ordered Ga0.5Al0.5N [P3m1], P3m1 order with 50% unlike pairs by MACE-MPA-0 (machine-learned potential) → energy relative to the P3m1 order with 17% unlike pairs 2.929 meV/atom
ordered Mg0.5Zn0.5O [P3m1], P3m1 order with 50% unlike pairs by GGA-PBEsol → energy relative to the P3m1 order with 17% unlike pairs -5.354 meV/atom
AlGa2Sb3 [P3m1], P3m1 order with 33% unlike pairs by GGA-PBE (remark: doubtful: the k-mesh, or the interpolation on it, may be too coarse) → energy relative to the P3m1 order with 17% unlike pairs 0.463 meV/atom